Simulation summary

Compound	Symmetry	System	Method	Remark	Result
adsorbed SiH₃SiHSiH₃ on Si-terminated TaSi₂(101̄2) carrying 7.9 pre-adsorbed Br per nm²	-	surface cell area 1.53 nm²	optB88-vdW//rev-vdW-DF2	the same calculation in rev-vdW-DF2 missed its lab check on clean surfaces; the surface itself rearranges; an adsorbed state may be short-lived; an adsorbate has partly split; the layer has a lower arrangement that the search missed; may include a further rebuilding of the surface	ΔΔE_ads vs. clean surface (positive = weaker binding) 1.71 eV
zinc-blende Ge₀.₅Si₀.₅	F4̄3m, #216	carbon interstitial, ordered model, q = +1, S = 1/2	r²SCAN	-	C–Si distance to the 2 nearest Si neighbors 1.84 Å; C–Si bond-stretching stiffness for each of the 2 Si atoms closest to C 13.8 eV/Å²; nearest-neighbor C–Ge distance 1.88 Å; radial force constant of the shortest C–Ge pair 16.4 eV/Å²
pre-reaction complex of the gas-phase ligand exchange RuF₅ + Al(C₂H₅)₃ → Ru(C₂H₅)F₄ + Al(C₂H₅)₂F	-	2S + 1 = 4	ωB97M-V//ωB97X-D3(BJ)	not checked against measurements	H(298 K) − ΣH(free reactants, 298 K) -283.2 kJ/mol
wurtzite Al0.67Sc0.33N with Y on 16.7% of the cation sites	-	(0001) film at +2% biaxial strain, one quasi-random Al24Sc16Y8N48 cell, lowest unconstrained path found for polarization reversal in 48 formula units	r²SCAN	not checked against measurements	polarisation switching barrier 30.6 meV per formula unit
the reaction SiH2Br2* → SiH2Br* + Br* on Si/Ti-terminated C54-TiSi2(131) (axes a < b < c)	-	-	optB88-vdW//rev-vdW-DF2	the same calculation in rev-vdW-DF2 missed its lab check; it probably has a faster way to split	apparent activation energy relative to the gas-phase reactant -1.88 eV
gaseous SeF3	-	name: selenium trifluoride	binary-encounter-Bethe (BEB) theory on G0W0 levels//ωB97X-D3(BJ)	not checked against measurements	E(σ_max) for electron-impact ionization 104 eV
amorphous In-Ga-O with In:Ga = 1:2	-	O atom (neighbours Ga at 1.83 Å (which has 4 O), Ga at 1.89 Å (4 O), Ga at 1.99 Å (5 O); 2.67 Å from the defect) at interstitial H (charge -1; as H on metal; nearest metals In at 1.8 Å, Ga at 1.9 Å, Ga at 2.6 Å, In at 2.7 Å and Ga at 3.2 Å)	HSE06 ΔSCF on r2SCAN geometries	not checked against measurements; a learned potential made the glass; usually not the lowest form at this charge; without the cell's charged background, about 0.2 eV higher per unit of positive charge	O 1s core-level shift (CLS) from the mean O binding energy in the pristine film 0.45 eV
reaction Ni(dmap)2* → Ni(CH3N(CH3)CHCH(CH3)O)(dmap)* + H* on Ni/Si-terminated NiSi(111) precovered with 3.9 CH3 per nm²	-	1.54 nm² cell, dmap: 1-dimethylamino-2-propoxide	harmonic transition-state theory on rev-vdW-DF2	this method missed its lab check on clean surfaces' barriers; a bond is so stretched that an adsorbate may be little more than its pieces; the layer rearranges into a higher form than its reference, and a lower one may exist; may be too fast, as any rise to the separated fragments isn't counted	log10(k1/s⁻¹), forward step, T = 200 °C -6.9; log10(k1/s⁻¹), forward step, T = 300 °C -3.3; log10(k1/s⁻¹), forward step, T = 400 °C -0.8
quartz (SiO₂)	P3₂21, #154	pair made of a carbon substitutional on oxygen and a lithium interstitial, charge -1, atom: O with 1 Si at 1.55 Å and 1 Li at 1.76 Å, 1.8 Å from the defect	HSE06 ΔSCF on r2SCAN geometries	such values missed their lab check	EB(O 1s) − EB(O 1s, perfect crystal) -3.97 eV
bare Pt(111)	-	reaction Cu(acac)2 → Cu(acac)* + acac* (dissociative adsorption), 1.07 nm² cell	r2SCAN+rVV10	crowded by its periodic images; its electronic state is in doubt; the saddle covers only a later part of the step	transition-state interatomic distance of the Cu–O bond broken in the reaction, smaller of two values 2.69 Å; TS bond length of the longer of the two Cu–O bonds that are cleaved 2.85 Å; lower limit of the transition-state imaginary frequency 44 cm-1
bare Co(0001) surface	-	ordered monolayer of the alkyne C12H5F17 (R-C≡CH → RCC* + ½ H2, R = 1H,1H,2H,2H-perfluorodecyl)	r2SCAN+rVV10 on rev-vdW-DF2 geometries	not checked against measurements; a small difference, which magnifies errors	reaction energy ΔEr per molecule inserted into the monolayer (from 2.72 to 3.17 molecules/nm², negative if downhill) -4.3 eV; reaction energy ΔEr per molecule inserted into the monolayer (from 3.17 to 3.81 molecules/nm², negative if downhill) -2.2 eV
single Br atom on a pristine freestanding 1H-MoS₂ monolayer	-	-	transition-state theory on HSE06-D3(BJ) on r2SCAN+rVV10 geometries	not checked against measurements; bonds of the sheet break open; new bonds form within the sheet; the top may be in a higher spin state; the atom probably desorbs more easily than it passes; rough, by a factor of ten or more; no tunnelling	log₁₀(k/s⁻¹) for through-sheet barrier crossing from the landing site at 25 °C -127.7; log₁₀(k/s⁻¹) for through-sheet barrier crossing from the landing site at 400 °C -50.3
one adsorbed magnesium atom at a step with a triangular microfacet (B type) on the (0001) surface of hafnium	-	-	transition-state theory on RPBE with PBEsol's prefactor	the same calculation in r2SCAN+rVV10 missed its lab check on barriers; only a scale, as the barrier is under 3 kT	k_terrace per path for hopping (T = 250 °C) 2e+11 s⁻¹; k_terrace per path for hopping (T = 400 °C) 3.7e+11 s⁻¹
Mo(C₆H₆)(CO)₃(a) → Mo(CO)₃(a) + C₆H₆(a) on hydrogen-precovered molybdenum (110) at 11.4 H nm⁻²	-	surface cell area 1.75 nm²	RPBE//rev-vdW-DF2	the surface itself rearranges; only an estimate, as no saddle converged; the clean surface's value is doubtful	ΔETS relative to the clean surface (gas-phase reference for both) 3.97 eV
additional C atom in a-Ti₃₅Si₂₂N₄₃	-	in one cell, at the most stable site, with nearby atoms Si 1.88, Ti 2.04, Ti 2.05, Ti 2.22, Ti 2.22 Å away	r²SCAN	a most stable site has a host atom moved to another place, and a lower one may have been missed; a learned potential made the glass	vibration frequency of the softest of the three carbon modes in a static host 327 cm-1; second-highest of the three vibrational frequencies of C in the frozen host 528 cm-1; highest of the three C vibrational frequencies with host atoms fixed 712 cm-1
cubic Ir	Fm3̄m, #225	adsorbed N* on the (111) facet, nitrogen coverage of one atom per 8.1 Å of step, on unreconstructed vicinal (332) with terraces of width 12.5 Å and close-packed B steps exposing triangular microfacets	RPBE on rescaled PBEsol geometries	the same calculation in r2SCAN+rVV10 missed its lab check	E_terrace − E_step (total energies at the most stable site of each kind, positive if the step is preferred) 0.44 eV; change in step line energy upon N segregation from the terrace to the step edge -54 meV/Å; dilute-limit Boltzmann estimate of log10(best step site occupancy/best terrace site occupancy) at 25 °C 7.5; dilute-limit Boltzmann estimate of log10(best step site occupancy/best terrace site occupancy) at 200 °C 4.7; dilute-limit Boltzmann estimate of log10(best step site occupancy/best terrace site occupancy) at 400 °C 3.3
adsorbate-free wurtzite-type ZnO(101̄0)	-	F atom (in F5W; bonded to W, and to Zn of the surface) of the adsorbed product of the step WF6 → WF5* + F*, adsorbate coverage of 0.75 per nm²	r2SCAN ΔSCF on r2SCAN+rVV10 geometries	not checked against measurements; the product may have lower forms	ΔBE_initial(F 1s) vs. F bonded to W in WF₆(g) -0.88 eV
single F atom on a freestanding 1H-WSe₂ monolayer with one Se vacancy in the top surface	-	-	r2SCAN+rVV10	bonds of the sheet break open; the atom probably desorbs more easily than it passes	zero-point correction to the barrier to pass through the sheet from where it lands (from above) -0.01 eV
vacant In site near the interface of HfO₂ with In-terminated InAs(001)	-	in InAs, 0.2 Å from HfO₂/InAs interface 2, lower cation-terminated InAs(001) face, site coordinated by 2 As and 3 O	HSE	one site in one model; one charge is only metastable; includes a wider rearrangement of the stack; the carrier is trapped on other atoms nearby; the defect moves or rebonds away from this site; not converged with the cell's size; this method missed its lab check; includes rebonding	vertical transition level relative to the valence band maximum of InAs, q = 0 → +1 0.28 eV; energy gained by relaxing the defect in charge state +1 from the geometry of charge state 0 1.10 eV; mass-weighted atomic displacement on charge capture or emission, ΔQ (+1/0) 18.1 amu^½ Å
hexagonal Ru	P6₃/mmc, #194	freestanding 2.99 nm (0001) film, slab of 14 atomic layers, ordered F adlayer (7.9 atoms/nm²) on the top surface, 300 K, transport along [11̄00]	r²SCAN	not checked against measurements	ballistic electrical conductance per unit transverse length 53.6 G₀/nm; area-specific ballistic conductance G_bal/A 1.39 ×10¹⁵ S/m²; per-area ballistic conductance ratio (G/A)/(G/A)_bulk 0.990; conductivity relative to bulk at the same constant relaxation time 0.816; ballistic conductance normalized to the clean-film value in the same crystallographic direction 0.945
amorphous In-Ga-Zn-O (In:Ga:Zn = 5:1:3)	-	Zn atom (bonded to 5 O at 2.03 to 2.12 Å), pristine structure from quench run 5	LAK on r2SCAN geometries	such values missed their lab check; a learned potential made the glass	⁶⁷Zn quadrupole coupling constant (C_Q) 16.7 MHz
amorphous In-Zn-O with In:Zn = 2:1	-	O atom (neighbours Zn at 1.98 Å (which has 4 O), In at 2.11 Å (5 O), In at 2.16 Å (5 O), In at 2.22 Å (5 O)), pristine structure from quench run 4	r²SCAN	not checked against measurements; a learned potential made the glass	ΔEB(O 1s, initial state) with respect to the pristine-film O average 0.52 eV
GaN	P63mc	cleavage through a sheet of interstitial H in the (10-10) plane, wurtzite structure, 3.02 H per nm² or 1 per 2 primitive cells of the plane, neutral cell, cut between atomic planes 1.84 Å apart, with Ga and N outermost on both sides	r²SCAN	-	max. atomic magnetic moment (rigid opening displacement δ = 0.25 Å) 0.15 μB; max. atomic magnetic moment (rigid opening displacement δ = 0.45 Å) 0.14 μB; max. atomic magnetic moment (rigid opening displacement δ = 0.65 Å) 0.12 μB; max. atomic magnetic moment (rigid opening displacement δ = 0.9 Å) 0.09 μB; max. atomic magnetic moment (rigid opening displacement δ = 1.4 Å) 0.13 μB; max. atomic magnetic moment (rigid opening displacement δ = 2.2 Å) 0.17 μB
Si(100)-(2×1) surface with all dimers doubly occupied by Br (one per dimer atom)	-	one impact of a neutral 50 eV Ar atom, incident at 30° from the normal, on a line that passes 1.73 Å from Br 2.1 Å above the top and 1.54 Å from Si 1.2 Å below the top, slab at 0 K, depths below the host's highest atom, negative above it	r2SCAN molecular dynamics	one trajectory, not a mean	E_kin of the projectile at 27.5 fs 36.56 eV; E_kin of the projectile at 32.3 fs 40.32 eV; E_kin of the projectile at 53.1 fs 9.96 eV; E_kin of the projectile at 222 fs 0.81 eV; E_kin of the projectile at 384 fs 0.71 eV; E_kin of the projectile at 555 fs 0.20 eV
Si vacancy with added 2 H near the interface of Si₂N₂O on Si(001)	-	z = 3.5 Å into Si, with z = 0 at interface 1	HISS	one site in one model; not checked against measurements	total energy gain from adding 2 free H atoms, charge state -2 throughout 6.53 eV
SrTiO₃(001) (tetragonal, TiO₂-terminated), starting from the bare surface, with 5.0 O per square nanometre exchanged for 2 Br apiece	-	1.21 nm² surface cell	rev-vdW-DF2//r2SCAN+rVV10	a rebuilt layer, which a real surface needn't reach	vacuum level shift relative to the unmodified surface, referenced to the electrostatic potential deep in the slab 0.88 eV
monoclinic HfO₂ with a fluorinated (001) face carrying bridging fluorine at an areal density of 7.6 nm⁻²	-	C atom (bonded to 2 H, C and Zn) of intact adsorbed ZnEt2, adsorbate coverage of 0.95 per nm²	r2SCAN on r2SCAN+rVV10 geometries	one of several forms of this termination; the surface is metastable, as it has a lower form	Bader atomic charge q(C) in the electronic ground state -0.24 e; C Bader charge (core-hole state, incl. hole charge) -1.11 e; increase in the adsorbate's Bader electron population with the core hole (an overestimate of the charge transfer) 0.13
a shorted capacitor of wurtzite Al0.67Sc0.33N (0001) between Ti-ended TiN(111) electrodes	-	8 cation planes thick, ordered alloy with zigzag chains of the rarer cation, rock-salt TiN strained to fit the film, abrupt single-domain model, with 1/3 N removed and 1/3 O added for each outermost cation at its top interface, polarized toward the top interface, planes counted from the interface that the polarization points away from	r2SCAN+rVV10	not checked against measurements; the electrode is strained by up to 5.6%	avg. cation Bader charge, cation plane no. 7 2.23 e; avg. cation Bader charge, cation plane no. 8 1.55 e
amorphous In-Ga-Zn-O (In:Ga:Zn = 3:1:1)	-	In atom (bonded to 5 O; 2.29 Å from the defect) at an O vacancy holding one H (charge +1; as H on metal; the missing O was bonded to 4 In; nearest metals In at 2.1 Å, In at 2.3 Å, In at 2.3 Å, In at 2.5 Å and In at 3.1 Å)	r²SCAN	such values missed their lab check, which had only other elements; a learned potential made the glass	¹¹⁵In nuclear quadrupole coupling constant (C_Q) -297 MHz; asymmetry ηQ of the quadrupole coupling tensor 0.56
low-density non-crystalline InGaZnO₄ (mass density 5.53 g/cm³)	-	nearest metal to an H on metal at an O vacancy holding one H (charge -1; with two electrons trapped on metals)	HSE06 ΔSCF on r2SCAN geometries	not checked against measurements; a learned potential made the glass; without the cell's charged background, about 0.2 eV higher per unit of positive charge; some sites may ionize in a larger cell; some sites aren't minima in HSE06; some sites include a lasting rearrangement of the glass; most sites are probably less stable than at charge +1	mean shift in Ga 2p core-electron binding energy (ΔCEBE) across 15 sites where the atom is gallium, measured from that element's average in the defect-free film -0.05 eV; lowest Ga 2p binding energy shift among 15 Ga sites with respect to the Ga average in the defect-free film -0.47 eV; highest gallium 2p binding-energy shift among the 15 sites occupied by gallium, with that element's mean in the defect-free film taken as zero 0.89 eV
cubic Sc2O3	Ia-3	W on Sc's site, on the 8a site with 6 O neighbours at a mean 2.12 Å	r²SCAN	-	shortest W–O bond length, q = -2 2.13 Å; W off-site displacement, q = -2 0.40 Å
gaseous Cu(OH)(dmap)	-	name: (1-dimethylamino-2-propoxo)(hydroxo)copper	binary-encounter-Bethe (BEB) theory on G0W0 levels//ωB97X-D3(BJ)	not checked against measurements	maximum total electron ionization cross section σ_max 22.5 Å²; E(σ_max) for electron-impact ionization 92 eV